Q: What does r2SCAN give for N on O's site in amorphous Ga-Zn oxide (Ga:Zn = 2:1) (at an O site originally bonded to Ga at 1.81 Å, Ga at 1.88 Å, Zn at 1.99 Å) (remark: a learned potential made the glass; not checked against measurements, and a related check on crystals missed; a single hole may be bound too weakly; one site in one model)?
A: The U_eff is 0.87 eV.

Task: estimate the PBE0-D3(BJ)//ωB97X-D3(BJ) result for the reaction TaF₅(OH₂)(g) + e⁻ → TaF₅(g) + H₂O⁺(g) + 2e⁻ (remark: not checked against measurements).
Answer: thermodynamic threshold (T = 0 K) 13.24 eV

Task: estimate the r²SCAN with HSE06 band edges result for the point defect Nb_Si in zincblende Ge₀.₅Si₀.₅.
Answer: ZPL (e⁻ capture at q = 0) 0.59 eV

Q: What does RPBE on r²SCAN geometries give for niobium on an aluminum site at an antiphase domain boundary lying on (110) in AlIr (space group Pm-3m, No. 221) (R = 1/2[1-11], after in-plane sliding away from the ideal structure) (remark: not checked against measurements; the reference site may not be converged)?
A: The ΔE_seg (site adjacent to the fault plane, nearest position, negative = segregation favored) is -1.040 eV.